Computed values

| crystal | system | theory | remark | core-level O 1s binding-energy shift (relative to its element's mean in the defect-free film) [eV] |
|---|---|---|---|---|
| amorphous InGaZnO4 | O atom (neighbours Zn at 1.94 Å (which has 5 O), Zn at 2.06 Å (4 O), In at 2.08 Å (5 O), In at 2.17 Å (5 O)), defect-free, quenched sample 1 | LAK ΔSCF on r2SCAN geometries | not checked against measurements; a learned potential made the glass | -0.03 |